First-principles data

With r2SCAN-D4/SMD//B3LYP-D4, we obtain for the aqueous cleavage of the In-O bond of In(OH)2(H2O)-OZn(OH)(H2O)2 (a cluster model of an oxide of In, Ga, Zn or Sn, such as IGZO or ITO) by H2O2 (keeping its O-O bond) (3 further explicit waters, etchant at 1 mol/L, a path on which the metal first binds the new group) (remark: this method missed its lab check; includes the metal's uptake of water; the metal may hold too few waters; forms with a further bridge, which can be much lower, were left out) a ΔG of the reactant complex vs. separated reactants (25 °C) of -14.1 kJ mol⁻¹, a first transition-state free energy referenced to the reactants at infinite separation (indium–oxygen bond formation, 25 °C) of -1.8 kJ mol⁻¹, a G_rel of the 1st intermediate (intact bond, new metal-bound group other than H2O, T = 25 °C, referenced to separated reactants) of -13.3 kJ mol⁻¹, a ΔG of TS2 vs. separated reactants (H transfer, 25 °C) of -19.1 kJ mol⁻¹, a second-intermediate free energy referenced to the free reactants (bond not yet broken, entering group other than water bonded to the metal, 25 °C) of -21.7 kJ mol⁻¹ and a Gibbs energy ΔG of transition state 3 (hydrogen transfer step) with respect to infinitely separated reactants at 25 °C of -1.5 kJ mol⁻¹.
With ωB97M-V/SMD//B3LYP-D4, we obtain for the SiH(OH)₂-NHSiH₃ + H2O reaction in aqueous solution (Si–N cleavage, silicon nitride cluster model) (3 further explicit waters, in pure water, direct path with no adduct) (remark: this method missed its lab check) a ΔG of the reactant complex vs. separated reactants (25 °C) of 14.0 kJ mol⁻¹, a G_rel of the TS (Si–O formation + Si–N scission + 3 H transfers, 25 °C, zero at isolated reactants) of 82.6 kJ mol⁻¹ and a G_rel of the product complex (25 °C, reference: infinitely separated reactants) of -16.6 kJ mol⁻¹.